Task: estimate the GAM result for ZrTi2N3 in P-3m1.
Answer: density of states within about 0.4 eV of the Fermi level 0.411 states/eV per atom